{"compound": "Na2Ni2NpSe4", "space_group": "P-1", "method": "DFT-r2SCAN", "energy separation to the next valence band of the same spin [eV]": 0.00}
{"compound": "K₃ZnMn₂F₉ (potassium zinc manganese fluoride)", "space_group": "P-3m1, No. 164", "method": "r2SCAN+U", "energy separation to the next valence band of the same spin [eV]": 0.00}
{"compound": "LiVSeS", "space_group": "P-3m1, No. 164", "method": "DFT-r2SCAN", "energy separation to the next valence band of the same spin [eV]": 0.00}
{"compound": "(O2)Sb(Cl2)F6", "space_group": "P-1", "method": "r2SCAN+rVV10", "energy separation to the next valence band of the same spin [eV]": 0.15}
{"compound": "Cs₂CrH₄F₁₀", "space_group": "P2₁/c, No. 14", "method": "r2SCAN+U", "energy separation to the next valence band of the same spin [eV]": 0.00, "ΔE to VB top of opposite spin [eV]": 1.54}
{"compound": "K3FeO2", "space_group": "P41212", "method": "DFT-r2SCAN", "energy separation to the next valence band of the same spin [eV]": 0.00}
{"compound": "K3CeAc2O6", "space_group": "C2/m", "method": "r2SCAN+U", "energy separation to the next valence band of the same spin [eV]": 2.72, "ΔE to VB top of opposite spin [eV]": 2.74}
{"compound": "Y₂Tc₂O₇ (yttrium technetium oxide)", "space_group": "Fd-3m, No. 227", "method": "DFT-r2SCAN", "energy separation to the next valence band of the same spin [eV]": 0.00}
{"compound": "Sr₅RhCl₅ (strontium rhodium chloride)", "space_group": "C2/m, No. 12", "method": "r2SCAN+rVV10", "energy separation to the next valence band of the same spin [eV]": 0.04}
{"compound": "ScWMoO6", "space_group": "P-31c", "method": "r2SCAN+U", "energy separation to the next valence band of the same spin [eV]": 0.17}
{"compound": "Cs2Pt3NpS6", "space_group": "Fmmm", "method": "r2SCAN+rVV10", "energy separation to the next valence band of the same spin [eV]": 0.00}
{"compound": "Ba₂VO₄ (barium vanadium oxide)", "space_group": "I4/mmm, No. 139", "method": "r2SCAN+U", "energy separation to the next valence band of the same spin [eV]": 1.23}
{"compound": "Rb3HgNp2O9", "space_group": "P-3m1", "method": "DFT-r2SCAN", "energy separation to the next valence band of the same spin [eV]": 0.22, "ΔE to VB top of opposite spin [eV]": 0.17}
{"compound": "Cs₂RuCl₄F₂", "space_group": "I4/mmm, No. 139", "method": "r2SCAN+rVV10", "energy separation to the next valence band of the same spin [eV]": 0.55}
{"compound": "Ag₂CrF₈ (silver chromium fluoride)", "space_group": "P-1, No. 2", "method": "DFT-r2SCAN", "energy separation to the next valence band of the same spin [eV]": 0.00}
{"compound": "Cs₂EuF₅ (cesium europium fluoride)", "space_group": "C2/m, No. 12", "method": "DFT-r2SCAN", "energy separation to the next valence band of the same spin [eV]": 0.00, "ΔE to VB top of opposite spin [eV]": 1.71}